Calculated properties

With LAK on r2SCAN geometries, we obtain for an O atom (bonded to 1 In, 1 Ga and 2 Zn; 3.01 Å from the defect) at an O vacancy holding one H (charge -1; as H on metal; the missing O was bonded to 4 Zn; nearest metals Zn at 1.8 Å, Zn at 1.9 Å, Zn at 2.1 Å, Zn at 2.1 Å and Ga at 3.5 Å) in amorphous multicomponent oxide with In, Ga and Zn cations in a mole ratio of 5:1:6 (remark: such values missed their lab check; a learned potential made the glass; it may ionize in a larger cell; metals trap two of the electrons, and in HSE06 such forms are almost never as stable as charge +1) a quadrupole coupling C_Q of ¹⁷O of 1.74 MHz.

With r2SCAN on HSE06 geometries, we obtain for Re_{Al} in α-aluminium oxide (charge -1, spin 1/2, about C1 symmetry, nucleus: O with 3 Al at 1.79 to 1.94 Å and 1 Re at 2.08 Å, 2.08 Å from the atom with the most spin) (remark: in a test radical the isotropic part was over 25% off the all-electron value) an isotropic ¹⁷O hyperfine coupling a of -2.26 MHz and an axial ¹⁷O hyperfine coupling b (A∥ = a + 2b) of -5.46 MHz.

With CCSD(T)//ωB97X-D3(BJ), we obtain for the gas-phase dissociative ionization e⁻ + La(OH)(OEt)2 → La(OH)(OEt)⁺ + OEt + 2 e⁻ (remark: not checked against measurements; a structure keeps a stray imaginary mode) a thermochemical threshold energy at 0 K of 9.53 eV.

Calculations on the band of the wag of H bonded to B and Ge (mixed with the rock of BH2 bonded to two Ge; twist of BH2 bonded to two Ge; one mode per cell) at the reacting site after the step B2H6(g) → BH3* + BH3(g) (at two bonded surface atoms (bare Ge and bare Ge)) on otherwise H-terminated Ge(110) (simulation cell of 1.4 nm²) with r2SCAN+rVV10 (remark: the product may have lower forms) yield a share of the named motion in the band of 41 %.

Calculations on the reaction N(surface) + O2(g) → 2 O(surface) + 1/2 N2(g) on initially bare ZrN(100) with 7.2 N per nm² removed and 2 O put in place of each (cell area 0.84 nm²) with rev-vdW-DF2//r2SCAN+rVV10 (remark: not checked against measurements; a rebuilt layer, which a real surface needn't reach) yield a mean reaction energy (from zero up to this coverage) of -6.73 eV.

Calculations on polar orthorhombic (Pca21) ZrO2 with Al on 12.5% of the cation sites and compensating vacancies on 3.12% of the O sites, with the dopants filling adjacent cation planes in turn, normal to the polar phase's b axis (stress-free, Zr28Al4O62 cell, uniform polarization reversal with oxygen crossing the cation planes, through Pbcm) with r2SCAN+rVV10 (remark: the polar phase is strongly distorted; includes an atom's hop to another site) yield a mean travel of the anions relative to the cations of 0.847 Å and an effective charge of an anion over its travel of -2.00 e.

With rev-vdW-DF2, we obtain for subsurface N interstitial in Mo(100) (5.0 N/nm² adlayer (4 per cell), weakest-bound atom placed in its most stable position 2.15 to 4.3 Å beneath the surface, all others adsorbed) a vibrational frequency of N in the fixed host (lowest of three modes) of 429 cm⁻¹, a vibrational frequency of N in the fixed host (middle of three modes) of 429 cm⁻¹ and a vibrational frequency of N in the fixed host (highest of three modes) of 742 cm⁻¹.

Calculations on an O atom (bonded to 1 In and 2 Ga; 3.48 Å from the defect) at interstitial H (charge -1; as a hydroxyl; nearest metals Ga at 2.4 Å, Ga at 2.4 Å, Ga at 2.5 Å, Ga at 2.7 Å and In at 2.9 Å) in a-InGaO (In:Ga = 1:2) with LAK on r2SCAN geometries (remark: such values missed their lab check; a learned potential made the glass; metals trap two of the electrons, and in HSE06 such forms are almost never as stable as charge +1; includes a lasting rearrangement of the glass) yield a quadrupole coupling C_Q of ¹⁷O of 4.37 MHz.

With harmonic transition-state theory on r2SCAN+rVV10//rev-vdW-DF2, we obtain for the reaction Cu(P(CH3)3)(acac)* → Cu(P(CH3)3)* + acac* on Al/Cu-terminated θ-CuAl2(101) (acac: acetylacetonate) (remark: the same calculation in rev-vdW-DF2 missed its lab check on barriers; no saddle, as the path falls straight to the products) a log10 of the forward rate constant in s⁻¹ (200 °C) of 12.6, a log10 of the forward rate constant in s⁻¹ (300 °C) of 12.5, a log10 of the forward rate constant in s⁻¹ (400 °C) of 12.4, a log10 of the backward rate constant in s⁻¹ (300 °C, per site at unit coverages) of 1.6 and a log10 of the reaction probability per collision from the gas (300 °C) of 0.0.

Calculations on C_{O} in ordered Hf0.5Zr0.5O2 (space group Pc, monoclinic) (2Hf+2Zr-coordinated O site (mean 2.19 Å), net spin polarization 1 μB in the +5 charge state and 0 μB in the +4 charge state) with HISS (remark: it has rearranged away from the named sites; one charge is never the lowest (negative U); an unsure charge correction; a lower structure may be missing; such values missed their lab check) yield a relaxation energy (charge +5, from the geometry of charge +4) of 1.67 eV, a Huang Rhys factor (charge +5, from the geometry of charge +4) of 34, an effective phonon energy (charge +5, along the +5/+4 configuration coordinate) of 45 meV, a relaxation energy (charge +4, from the geometry of charge +5) of 1.71 eV, a Huang Rhys factor (charge +4, from the geometry of charge +5) of 32 and an effective phonon energy (charge +4, along the +5/+4 configuration coordinate) of 49 meV.

Calculations on S on O's site next to a vacancy of O in β-Ga2O3 (space group C2/m) (on the O site with 3 Ga neighbours at a mean 1.91 Å and the O site with 3 Ga neighbours at a mean 1.87 Å, net spin 1 μB at charge +1 and 0 μB at charge 0, in a metastable form at charge +1) with HSE06 (remark: one charge is never the lowest (negative U); such values missed their lab check) yield a relaxation energy (charge +1, from the geometry of charge 0) of 1.07 eV, a Huang Rhys factor (charge +1, from the geometry of charge 0) of 38, an effective phonon energy (charge +1, along the +1/0 configuration coordinate) of 23 meV, a relaxation energy (charge 0, from the geometry of charge +1) of 1.27 eV, a Huang Rhys factor (charge 0, from the geometry of charge +1) of 37 and an effective phonon energy (charge 0, along the +1/0 configuration coordinate) of 29 meV.

Calculations on the N impurity in the coherent twin boundary (Σ3 [1-10](111) symmetric tilt) of FCC Ir (interstitial dopant, areal concentration 5.21×10¹⁸ m⁻²) with r2SCAN + Landauer transport (remark: this method missed its lab check on pure metals' clean boundaries; may not be converged) yield a specific resistance added to the clean boundary's of 0.42 fΩ m², a specific resistance of 0.518 fΩ m², a mean electron reflection probability of 49.5 % and a Landauer conductance per area of 0.9561 ×10¹⁵ S/m².

Calculations on an O atom (bonded to 4 In; 2.63 Å from the defect) at an O vacancy holding two H (charge 0; as two H on metals; the missing O was bonded to 3 In and 1 Ga; nearest metals In at 2.1 Å, Ga at 2.2 Å, In at 2.4 Å, In at 2.4 Å and Ga at 3.7 Å) in amorphous multicomponent oxide with In, Ga and Zn cations in a mole ratio of 3:2:1 with r2SCAN (remark: such values missed their lab check; a learned potential made the glass; the sign means little, as η is near 1) yield a quadrupole coupling C_Q of ¹⁷O of 1.84 MHz and a field-gradient asymmetry η of 0.98.

Calculations on Te on P's site next to a vacancy of P in zinc-blende GaP (space group F-43m) (charge +1, spin 1/2, about C1 symmetry, nucleus: P with 4 Ga at 2.35 to 2.43 Å, 5.78 Å from the atom with the most spin) with HSE06 (remark: this charge is never the stable one; the isotropic part lacks core polarization) yield an isotropic ³¹P hyperfine coupling a of 116 MHz and an axial ³¹P hyperfine coupling b (A∥ = a + 2b) of 7.64 MHz.

Calculations on an O atom (neighbours Zn at 1.97 Å (which has 4 O), Zn at 2.07 Å (5 O), In at 2.08 Å (5 O), In at 2.29 Å (5 O); 2.93 Å from the defect) at an O vacancy (charge 0; the missing O was bonded to 1 In and 3 Zn; nearest metals Zn at 1.7 Å, Zn at 1.8 Å, In at 2.2 Å, Zn at 2.7 Å and In at 3.0 Å) in a-InZnO (In:Zn = 1:2) (convolved with a 1 eV broadening function, energies calibrated on the observed peak of ZnO) with LAK with a full core hole on r2SCAN geometries (remark: not checked against measurements; a learned potential made the glass; it may ionize in a larger cell; includes a lasting rearrangement of the glass) yield a peak cross-section of the O K-edge absorption (1st of 2 peaks) of 0.56 Mb and a peak cross-section of the O K-edge absorption (2nd of 2 peaks) of 0.85 Mb.

With RPBE on rescaled rev-vdW-DF2 geometries, we obtain for Zr filling a single Ni vacancy 4.4 Å beneath the δ-Ni2Si(100) surface with Ni termination (cell edges b₀ < a₀ < c₀) (remark: the same calculation in rev-vdW-DF2 missed its lab check on pure metals; the clean slab may be magnetic) a substitution energy (Zr taken from solid Zr, Ni returned to ferromagnetic solid Ni) of 0.50 eV.

Calculations on the aqueous cleavage of the Si-Br bond of Si(SiH3)3-Br (a cluster model of silicon after a halogen's etch) by HO2⁻ (keeping its O-O bond) (extra explicit waters: 3, etchant: 1 M, mechanism: associative) with ωB97M-V/SMD//B3LYP-D4 (remark: this method missed its lab check; no saddle was found, so a constrained structure stands in for it) yield a Gibbs energy of the first transition state relative to the separated reactants (Si-O forms, 25 °C) of 18.0 kJ/mol and a Gibbs energy of the second transition state relative to the separated reactants (Si-Br breaks, 25 °C) of -66.7 kJ/mol.

Calculations on the (N_{O}–Na_{Zn}) defect complex in zinc(II) oxide (charge +2, spin 1, about C1 symmetry, nucleus: O with 1 N at 1.25 Å, 1 Zn at 2.11 Å and 1 Na at 2.21 Å, 1.25 Å from the atom with the most spin) with HSE06 yield an isotropic ¹⁷O hyperfine coupling a of -28.0 MHz, an axial ¹⁷O hyperfine coupling b (A∥ = a + 2b) of 28.2 MHz, a quadrupole coupling eQVzz/h of ¹⁷O of -7.13 MHz, a field-gradient asymmetry η of 0.17, a net spin on the atom (in its Voronoi cell) of 0.602 electrons and a net s spin on the atom (in its PAW sphere) of 0.010 electrons.

With RPBE at r2SCAN's lattice, we obtain for the (B_{Mg}–Sc_{Mg}) defect complex in magnesia (charge +1, Cs symmetry, local vibrational mode: the 3rd highest of 3) (remark: its lab check passed, but had no case like this) a harmonic wavenumber of 763 cm-1.

Calculations on Al on Si's site next to F on O's site in HfSiO4 (space group I41/amd) (charge +1, spin 1/2, about C1 symmetry, nucleus: O with 1 Si at 1.63 Å and 2 Hf at 2.11 to 2.32 Å, 2.79 Å from the atom with the most spin) with HSE06 yield a net p spin on the atom (in its PAW sphere) of 0.031 electrons.

With harmonic transition-state theory on optB88-vdW//rev-vdW-DF2, we obtain for the decomposition SiBr2N(CH3)2* → N(CH3)2* + SiBr2* on MoSi2(110) (tetragonal, Mo/Si-terminated) (remark: the same calculation in rev-vdW-DF2 missed its lab check on barriers) a log10 of the forward rate constant in s⁻¹ (200 °C) of 3.0, a log10 of the forward rate constant in s⁻¹ (300 °C) of 4.8, a log10 of the forward rate constant in s⁻¹ (400 °C) of 6.0 and a log10 of the backward rate constant in s⁻¹ (300 °C, per site at unit coverages) of 2.8.

Calculations on the etch step (*Ge)(*Si)(*SiH)GeH + HF(g) → (*Si)(*SiH)GeHF + *GeH (HF breaking the Ge-Ge back bond) on H-covered Si0.5Ge0.5(100) surface (2×1, 1 H on each dimer atom) (initial Ge coordination: H 1.54, Si 2.40, Si 2.46, Ge 2.44 Å, 2.44 Å bond broken, cell area 1.22 nm²) with HSE06-D3(BJ)//r2SCAN+rVV10 (remark: its k-points omit Γ, so the gap may be too wide; one random arrangement of the alloy) yield a calculated gap of the thin slab with its surface states (before the step) of 2.07 eV, a highest occupied level of the slab (before the step, relative to vacuum) of -5.26 eV, a lowest unoccupied level of the slab (before the step, relative to vacuum) of -3.19 eV, a calculated gap of the thin slab with its surface states (at the transition state) of 1.79 eV and a calculated gap of the thin slab with its surface states (with the products adsorbed) of 2.17 eV.

With r2SCAN, we obtain for an O atom (bonded to 2 In and 1 Zn; 1.54 Å from the defect) at interstitial H (charge -1; as a hydroxyl; nearest metals Ga at 2.3 Å, Zn at 2.4 Å, Zn at 2.5 Å, Zn at 2.6 Å and In at 2.6 Å) in amorphous InGaZnO4 cooled from the melt at 3 K/ps (remark: such values missed their lab check; a learned potential made the glass; it may ionize in a larger cell; metals trap two of the electrons, and in HSE06 such forms are almost never as stable as charge +1) a quadrupole coupling C_Q of ¹⁷O of 3.55 MHz and a field-gradient asymmetry η of 0.85.

With RPBE on rescaled rev-vdW-DF2 geometries, we obtain for the Hf_Si defect 5.0 Å beneath the Ni/Si-terminated (010) surface of NiSi (cell edges b₀ < a₀ < c₀) (remark: the same calculation in rev-vdW-DF2 missed its lab check on pure metals) a substitution energy (Hf taken from solid Hf, Si returned to solid Si) of 0.79 eV.

With r2SCAN, we obtain for an O atom (bonded to 2 In and 2 Zn at 1.94 to 2.20 Å) in amorphous In-Zn oxide (In:Zn = 5:1) (defect-free, quenched sample 5) (remark: such values missed their lab check; a learned potential made the glass; the sign means little, as η is near 1) a quadrupole coupling C_Q of ¹⁷O of 1.23 MHz and a field-gradient asymmetry η of 0.94.

Calculations on an ordered monolayer of the silanetriol C12H28O3Si (O-H* + R-Si(OH)3 → O-Si(OH)2R* + H2O, R = dodecyl) on Si(111), with one OH on each top Si atom with optB88-vdW on rev-vdW-DF2 geometries (remark: this kind of calculation missed its lab check; the silanes aren't cross-linked) yield a packing density with the lowest energy per molecule (out of 3.13 and 3.91) of 3.13 molecules/nm².

Calculations on the etch step (*O)3Si(OH) + HF(g) + HF(g) → (*O)2SiF(OH) + *OH + HF(g) (HF breaking the Si-O back bond, with a second HF as the proton's relay) on amorphous SiO2 with 1.4 free OH per nm² (at the Si that starts bonded to O at 1.62, O at 1.63, O at 1.65 and O at 1.66 Å, whose 1.66 Å bond breaks, 1.45 nm² cell) with transition-state theory on RPBE//r2SCAN+rVV10 (remark: r2SCAN+rVV10 missed its lab check on barriers; a higher saddle may lie on the way; one patch of a glass that a learned potential made; one site of one small amorphous model; the barrier may be largely the molecule's release from another site; the surface is metastable, as it has a lower form) yield a log10 of the rate constant of crossing the barrier in s⁻¹ (from the adsorbed state, 25 °C) of -1.6 and a log10 of the rate constant of crossing the barrier in s⁻¹ (from the adsorbed state, 250 °C) of 4.7.

With transition-state theory on HSE06-D3(BJ)//r2SCAN+rVV10 with a CCSD(T) cluster correction, we obtain for the etch step (*N)2(*NH)SiCl + HF(g) + H2O(g) → (*N)2SiClF···*NH2 + H2O(g) (HF adding across the Si-N back bond (to *NH), with H2O as the proton's relay) on (0001)-oriented β-Si3N4 covered by NH2 and NH species at respective areal densities of 6.0 and 6.0 per nm² (in-plane cell area of 1.50 nm²) (remark: r2SCAN+rVV10 missed its lab check on barriers) a log10 of the rate constant of crossing the barrier in s⁻¹ (from the adsorbed state, 25 °C) of -18.6, a log10 of the rate constant of crossing the barrier in s⁻¹ (from the adsorbed state, 250 °C) of -5.3 and a log10 of the rate constant of crossing the barrier in s⁻¹ (from the adsorbed state, 600 °C) of 1.8.

Calculations on a slab model of the orthorhombic Pca21 ZrO2 (010) surface (free-standing, 6 cation layers) (c-polar, clean 2×1 slab cell, 1 Ti substituting Zr per 54 Å² cell, dopants mid-film) with PBEsol on r2SCAN+rVV10 geometries (remark: not checked against measurements) yield a solution energy (taking up rutile TiO2 and giving off monoclinic ZrO2) of 0.052 eV per Ti and a magnitude of the change on doping in the vacuum-level step of 0.19 eV.

Calculations on a near-interface Ge vacancy in HfO2/Ge(001) (7.5 Å into the germanium beneath its HfO2-covered top (001) surface (interface 1), position bonded to 4 Ge) with HSE06 (remark: one site in one model; not converged with the cell's size; an unsure charge correction; this method missed its lab check) yield an effective correlation energy U (charge -3) of 0.30 eV.

Calculations on an O atom (neighbours Zn at 1.97 Å (which has 4 O), Ga at 2.02 Å (5 O), Zn at 2.10 Å (5 O), In at 2.16 Å (6 O)) in amorphous In-Ga-Zn oxide (In:Ga:Zn = 1:3:6) (defect-free, quenched sample 5, 1 eV broadening, energy scale calibrated to ZnO's measured peak) with r2SCAN with half a core hole (remark: not checked against measurements; a learned potential made the glass) yield a peak cross-section of the O K-edge absorption (1st of 2 peaks) of 1.00 Mb and a peak cross-section of the O K-edge absorption (2nd of 2 peaks) of 0.90 Mb.

Calculations on Bi cluster with 2 atoms on Al(111) (minimum-energy surface-parallel geometry) with r2SCAN+rVV10 yield a shortest Bi-Bi distance within the cluster of 3.16 Å, a shortest distance to a surface Al atom of 2.79 Å, a net Hirshfeld spin moment on the cluster of 0.0 μB and an adhesion energy against the free cluster frozen in this shape (positive if bound) of 3.88 eV.